| compound | case | theory | remark | result |
|---|---|---|---|---|
| amorphous In-Ga-Zn oxide (In:Ga:Zn = 1:4:1) | O atom (bonded to 1 In and 2 Ga; 2.47 Å from the defect) at an O vacancy holding two H (charge 0; as two H on metals; the missing O was bonded to 3 Ga; nearest metals Ga at 1.8 Å, Ga at 2.0 Å, Ga at 2.4 Å, Ga at 2.8 Å and Zn at 3.2 Å) | HSE06 on r2SCAN geometries | such values missed their lab check; a learned potential made the glass | ¹⁷O quadrupole coupling C_Q (eQV_zz/h) 6.42 MHz |
| InGaZnO4 in the amorphous phase | O atom (bonded to 1 In, 1 Ga and 1 Zn; 3.32 Å from the defect) at an O vacancy holding one H (charge +1; as H on metal; the missing O was bonded to 2 In and 2 Zn; nearest metals Zn at 1.9 Å, In at 2.0 Å, In at 2.4 Å, Zn at 2.5 Å and Zn at 3.8 Å) | HSE06 on r2SCAN geometries | such values missed their lab check; a learned potential made the glass; the sign means little, as η is near 1 | ¹⁷O quadrupole coupling C_Q (eQV_zz/h) 4.09 MHz |
| a-In–Ga–Zn–O with cation ratio In:Ga:Zn = 4:2:3 | O atom (neighbours Zn at 1.89 Å (which has 4 O), In at 2.07 Å (4 O), In at 2.15 Å (6 O); 2.56 Å from the defect) at interstitial H (charge -1; as H on metal; nearest metals In at 1.8 Å, In at 2.0 Å, Ga at 2.8 Å, Zn at 3.3 Å and Zn at 3.4 Å) | HSE06 on r2SCAN geometries | such values missed their lab check; a learned potential made the glass; usually not the lowest form at this charge; includes a lasting rearrangement of the glass | ¹⁷O quadrupole coupling C_Q (eQV_zz/h) 4.37 MHz; EFG tensor asymmetry 0.08 |
| a-In–Ga–Zn–O with cation ratio In:Ga:Zn = 1:1:2 | O atom (neighbours Ga at 1.92 Å (which has 6 O), In at 2.01 Å (5 O), In at 2.28 Å (6 O); 2.87 Å from the defect) at an O vacancy holding one H (charge +1; as H on metal; the missing O was bonded to 1 In, 1 Ga and 2 Zn; nearest metals Zn at 1.9 Å, Zn at 1.9 Å, In at 2.3 Å, Ga at 2.9 Å and Ga at 3.6 Å) | LAK on r2SCAN geometries | such values missed their lab check; a learned potential made the glass | ¹⁷O quadrupole coupling C_Q (eQV_zz/h) -4.69 MHz; EFG tensor asymmetry 0.86 |